First-principles data

Q: What does PET-MAD-S 1.6 (machine-learned potential) give for Sr substituting for La in LaB6 (Pm-3m) (1 in 8)?
A: The substitutional energy is 0.2 eV.

Task: estimate the r²SCAN result for Co3Ge2 (P-6m2).
Answer: net magnetization 0.6 Bohr magnetons per atom

Q: What does r²SCAN+D3(BJ) give for a 2D slab of orthorhombic silicon diphosphide (Pbam, orthorhombic) (2 layers)?
A: The electron affinity is 4.2 eV.

Q: What does r²SCAN+D3(BJ)-ATM give for tetragonal Sc$_3$Y$_2$N$_5$ (I4/mmm, tetragonal) (remark: doubtful: it includes the strain energy of another functional's geometry)?
A: The formation enthalpy is -2.1 eV per atom.

Task: estimate the GGA-PBE result for an orthorhombic Fe$_5$PtNi$_4$(110) slab (Pmmm, orthorhombic) (8.4 Å film).
Answer: nearest-neighbor distance averaged over all atoms 2.481 Å, extent of the slab's atomic coordinates along the surface normal 6.525 Å and closest atom–atom distance 2.464 Å

Q: What does PET-OMAD-S (machine-learned potential) give for a trigonal MgCdS$_2$(11-20) slab (P3m1, trigonal) (4.0 Å film)?
A: The specific surface energy is 0.4 J/m².

Task: estimate the r²SCAN result for a neutral H interstitial in NaHF2 (I4/mcm) (32-atom cell).
Answer: maximum host-atom displacement Δr$_{max}$ 0.348 Å

Task: estimate the r²SCAN result for rhombohedral Ti$_8$C$_5$ (R-3m, rhombohedral).
Answer: a-axis lattice constant 6.121 Å and length of lattice vector c 14.85 Å
Measurements on Ti8C5 (R-3m) find a = 6.115, c = 14.9 Å (trigonal ordered).

Q: What does GGA-PBE give for Li3Sc (Pm-3m)?
A: The density of states within about 0.4 eV of the Fermi energy is 1.257 states/eV per atom, the VRH shear modulus G is 5.72 GPa, the Hill Young's modulus E$_H$ is 15.79 GPa and the ν$_H$ is 0.380.

Q: What does r²SCAN+rVV10 give for a rhombohedral Ba$_4$HgCdSn$_2$(10-10) slab (R-3m, rhombohedral) (6.9 Å film)?
A: The specific surface energy is 0.7 J/m².

Task: estimate the GGA-PBEsol result for a monoclinic IrAgTe$_4$(010) slab (P2$_1$/c, monoclinic) (13.2 Å film).
Answer: nearest-neighbor distance averaged over all atoms 2.647 Å, extent of the slab's atomic coordinates along the surface normal 11.75 Å and closest atom–atom distance 2.538 Å

Task: estimate the r²SCAN result for the (100) surface of HfZrO4 (Pmmn) (7.1 Å film).
Answer: electron affinity 1.9 eV

Task: estimate the r²SCAN result for trigonal WSiC$_2$ (P3m1, trigonal).
Answer: density of states within about 0.4 eV of the Fermi energy 0.357 states/eV per atom

Q: What does r²SCAN give for a sheet of CuScAsCl (R3m) (2 layers) (remark: doubtful)?
A: The WF is 3.8 eV.

Task: estimate the r²SCAN result for the (110) surface of TiZrCN (P4/mmm) (9.0 Å film).
Answer: nearest-neighbor distance averaged over all atoms 2.147 Å, extent of the slab's atomic coordinates along the surface normal 6.865 Å and closest atom–atom distance 2.006 Å

Q: What does LDA give for monoclinic Mo$_2$RuIrO$_8$ (P2/m, monoclinic)?
A: The density of states within about 0.4 eV of the Fermi energy is 0.544 states/eV per atom.

Q: What does r²SCAN give for a Sb dopant on a Si site (Sb$_{Si}$) (next to 3 Ge and 1 Si) in rhombohedral Sn$_4$GeSi$_3$ (R3m, rhombohedral) (under +1% of biaxial strain in the (0001) plane, 1 in 12) (remark: doubtful)?
A: The density of states within about 0.4 eV of the Fermi energy is 0.195 states/eV per atom.

Task: estimate the PBE+D3(BJ) result for a sheet of HfSn3S4Se4 (Pm) (1 layer) (remark: doubtful).
Answer: electron affinity 5.7 eV

Q: What does GGA-PBEsol give for monoclinic Mg$_2$CdZnS$_4$ (Pm, monoclinic)?
A: The volume per atom is 22 Å3/atom.

Task: estimate the PET-OMat-S (machine-learned potential) result for monoclinic SnGeSe$_4$ (C2/m, monoclinic) (remark: doubtful: it includes the strain energy of another functional's geometry).
Answer: formation enthalpy -0.2 eV per atom

Q: What does r²SCAN give for the (010) surface of Al5PAs3Sb (Imm2) (6.1 Å film) (remark: doubtful: it includes the strain energy of another functional's geometry)?
A: The specific surface energy is 0.9 J/m².

Q: What does RPBE give for neutral interstitial Ti (Ti$_{i}$) in rhombohedral TiCoGe$_2$Si$_2$ (R3m, rhombohedral) (24-atom cell)?
A: The density of states within about 0.4 eV of the Fermi energy is 0.479 states/eV per atom.

Task: estimate the GGA-PBEsol result for a monoclinic Co$_3$Ni$_2$(001) slab (C2/m, monoclinic) (3.9 Å film).
Answer: nearest-neighbor distance averaged over all atoms 2.339 Å, extent of the slab's atomic coordinates along the surface normal 2.925 Å and closest atom–atom distance 2.328 Å

Task: estimate the PET-OMat-S (machine-learned potential) result for a Te dopant on a S site (Te$_{S}$) in monoclinic Pd$_2$Se$_3$S (P2$_1$, monoclinic) (1 in 4) (remark: doubtful: it includes the strain energy of another functional's geometry).
Answer: substitutional energy 0.0 eV